When ZnAgCsCl5 in C2/c is calculated with DFT-HSE06, the magnitude of the largest Ag magnetic moment within atomic spheres is 0.36 μB.
When Np3AgTl4O12 in Im-3m is calculated with DFT-HSE06, the magnitude of the largest Np magnetic moment within atomic spheres is 0.89 μB.
As measured, CrYbO3 (Pnma) has an ordered moment of 2.8 μB (orthorhombic perovskite, for Cr, neutron diffraction). When orthorhombic perovskite CrYbO3 is calculated with DFT-HSE06, the magnitude of the largest Cr magnetic moment within atomic spheres is 2.40 μB and the magnitude of the largest Yb magnetic moment within atomic spheres is 0.98 μB.
When V4O3F9 in P1 is calculated with DFT-HSE06, the magnitude of the largest V magnetic moment within atomic spheres is 1.49 μB and the magnitude of the largest O magnetic moment within atomic spheres is 0.17 μB.